Simulation summary

At the r2SCAN level, InTa₇O₁₉ (indium tantalum oxide) (#188) shows a highest infrared-active longitudinal optical mode frequency of 996 cm⁻¹.
According to r2SCAN, Ba₂Al₆O₁₁ (barium aluminum oxide) (#58) has a highest infrared-active longitudinal optical mode frequency of 936 cm⁻¹.
According to r2SCAN+rVV10 and HSE06, AgO₄F (#12) has a highest infrared-active longitudinal optical mode frequency of 1488 cm⁻¹.
At the r2SCAN+U and HSE06 level, Ca3Fe2(SeO3)6 (R-3c) shows a highest infrared-active longitudinal optical mode frequency of 871 cm⁻¹.
At the r2SCAN and HSE06 level, Gd₃MnAlS₇ (gadolinium manganese aluminum sulfide) (#173) shows a highest infrared-active longitudinal optical mode frequency of 496 cm⁻¹.
At the r2SCAN level, Ca₆PtO₈ (calcium platinum oxide) (#225) shows a highest infrared-active longitudinal optical mode frequency of 582 cm⁻¹.
According to r2SCAN and HSE06, NaO₃ (sodium oxide) (#44) has a highest infrared-active longitudinal optical mode frequency of 1101 cm⁻¹.
According to r2SCAN, KBiP2S6 (P21) has a highest infrared-active longitudinal optical mode frequency of 678 cm⁻¹.
According to r2SCAN and r2SCAN+rVV10, SrMg5Sb4 (P-3m1) has a highest infrared-active longitudinal optical mode frequency of 263 cm⁻¹.
According to r2SCAN and r2SCAN+rVV10, Ag₃BiTe₃ (silver bismuth telluride) (#148) has a highest infrared-active longitudinal optical mode frequency of 140 cm⁻¹.
At the r2SCAN level, La2Ta2O7F2 (C2/m) shows a highest infrared-active longitudinal optical mode frequency of 965 cm⁻¹.
At the r2SCAN and r2SCAN+rVV10 level, KPb₂C₂O₆F (#194) shows a highest infrared-active longitudinal optical mode frequency of 1511 cm⁻¹.